formula, symmetry, theory, result
CaNi4Cu, P-6m2, DFT-r2SCAN, energy of formation -0.09 eV/atom
MgTi₂H₇, Immm, DFT-r2SCAN, net moment 0.00 μB/atom